{"formula": "C₆H₉TlF₃NO", "sg": "P2₁/c", "xc": "HSE06+D3(BJ)", "calculated minimum direct band gap [eV]": 4.933}